| crystal | case | theory | remark | result |
|---|---|---|---|---|
| clean Mo(110) surface | band of the symmetric Mo-C stretch of CH bonded to two C and Mo (one mode per cell) at the reacting site after the step aniline → NHPh* + H* (aniline dissociates at a bond to H), supercell cross-section 1.1 nm² | PBEsol | such values missed their lab check in r2SCAN+rVV10; the product may have lower forms | harmonic frequency 359 cm^-1 |
| α-cristobalite SiO2(101) with 4.9 single silanols per nm² | band of the O-H stretch of weakly hydrogen-bonded OH bonded to Si (the higher in wavenumber of 2 such; 2 modes per cell) at the reacting site before the step Hf-O-H* + ZrCl4 → Hf-O-ZrCl3* + HCl (earlier: HfCl4 binds at O-H and loses Cl as HCl, then H2O replaces the grafted group's Cl with OH, releasing HCl (three times)), 1.6 nm² cell | rev-vdW-DF2 | such values missed their lab check in r2SCAN+rVV10 | intensity-weighted ⟨ν̃_harm⟩ 3623 cm^-1 |
| O/W(110) (2×1), 0.5 ML in threefold hollow sites | band of the skeletal bend at N bonded to two C and two W (mixed with the rock of CH3 bonded to N; symmetric W-N stretch of N bonded to two C and two W; the higher in wavenumber of 2 such; one mode per cell) at the reacting site after the step SiMe3(NMe2) → SiMe3* + NMe2*, supercell cross-section 1.1 nm² | PBEsol | such values missed their lab check in r2SCAN+rVV10; the product may have lower forms | harmonic frequency 525 cm^-1 |
| otherwise clean Si(001)-2×1 | band of the scissor of SiH2 bonded to two Ge (one mode per cell) at the reacting site before the step SiH2* → SiH* + H* (bridging neighbouring atoms of two dimers in one row (Ge and Ge)), 2.4 nm² cell | rev-vdW-DF2 | - | harmonic frequency 874 cm^-1 |